Calculated properties

Br/Si(111), coverage 7.8 Br nm⁻², adsorbed on the clean 2×2 adatom/rest-atom reconstruction, 1.53 nm² cell / r2SCAN+rVV10 (remark: a rebuilt layer, which a real surface needn't reach; from a provisional projection) / initial-state average ICOHP of the back bonds to Si left unbroken, for surface Si that gains 1 added Br neighbours -5.07 eV / bond-averaged ICOHP for intact back bonds from surface Si with 1 added Br to neighboring Si, after modification -5.54 eV